{"compound": "lanthanum gold antimonide La₂Au₃Sb", "space_group": "No. 69", "method": "HSE", "calculated band gap [eV]": 0.0}
{"compound": "C₁₃H₁₂O₃", "space_group": "No. 4", "method": "r2SCAN+rVV10", "calculated band gap [eV]": 3.0}
{"compound": "Li₈Be₅(BO₃)₆", "space_group": "No. 2", "method": "HSE", "calculated band gap [eV]": 7.7}
{"compound": "lead manganese osmium oxide Pb₂MnOsO₈", "space_group": "No. 65", "method": "HSE", "calculated band gap [eV]": 0.0}
{"compound": "indium gallium chloride In₂GaCl₃", "space_group": "No. 2", "method": "r2SCAN+rVV10", "calculated band gap [eV]": 1.3}
{"compound": "intermetallic Ca₂Rh₃Ga₅", "space_group": "No. 72", "method": "r²SCAN", "calculated band gap [eV]": 0.0}
{"compound": "KPuTeCl₂", "space_group": "No. 63", "method": "HSE", "calculated band gap [eV]": 1.1}
{"compound": "ytterbium mercury fluoride YbHgF₄", "space_group": "No. 123", "method": "HSE", "calculated band gap [eV]": 0.0}
{"compound": "K₂HgSiTe₄", "space_group": "No. 121", "method": "HSE", "calculated band gap [eV]": 1.4}
{"compound": "NH₄ScF₄", "space_group": "No. 62", "method": "HSE", "calculated band gap [eV]": 8.8}
{"compound": "bismuth oxytelluride (Bi₂O₂Te)", "space_group": "No. 139", "method": "HSE", "calculated band gap [eV]": 0.3}
{"compound": "Ta₄GeB₃", "space_group": "No. 194", "method": "r²SCAN", "calculated band gap [eV]": 0.0}
{"compound": "C₂₁H₃₄O₄SSi", "space_group": "No. 1", "method": "r2SCAN+rVV10", "calculated band gap [eV]": 3.9}
{"compound": "europium platinum nitride Eu₂PtN₂", "space_group": "No. 139", "method": "HSE", "calculated band gap [eV]": 0.0}
{"compound": "lithium plutonium bromide Li₂PuBr₆", "space_group": "No. 163", "method": "HSE", "calculated band gap [eV]": 2.2}
{"compound": "lithium barium silver antimonide LiBa₂Ag₃Sb₄", "space_group": "No. 115", "method": "r2SCAN+rVV10", "calculated band gap [eV]": 0.0}
{"compound": "KZnRuCl6", "space_group": "P312", "method": "r2SCAN+rVV10", "calculated band gap [eV]": 0.6}
{"compound": "Rb3Tb3TeS8", "space_group": "R-3m", "method": "r2SCAN+rVV10", "remark": "4f levels left out", "calculated band gap [eV]": 2.1}
{"compound": "K4SnO3", "space_group": "Pbca", "method": "HSE", "calculated band gap [eV]": 3.0}
{"compound": "rubidium scandium plutonium sulfide Rb₄ScPu₃S₈", "space_group": "No. 166", "method": "HSE", "calculated band gap [eV]": 2.1}
{"compound": "AlAsS₃", "space_group": "No. 12", "method": "r2SCAN+rVV10", "calculated band gap [eV]": 1.6}
{"compound": "Ta3Al", "space_group": "Cmcm", "method": "r²SCAN", "calculated band gap [eV]": 0.0, "lab value": "Ta3Al (phase not stated): band gap 0 eV (metallic, no gap)"}
{"compound": "C₁₆H₁₂N₂S₄", "space_group": "No. 2", "method": "HSE", "calculated band gap [eV]": 3.5}
{"compound": "Yb3Cu3(TeO3)4Cl6", "space_group": "P2/c", "method": "HSE", "calculated band gap [eV]": 1.9}